Simulation summary

- NaErO2 in I41/amd: GGA-PBEsol net magnetic moment μ 0.8 μB/atom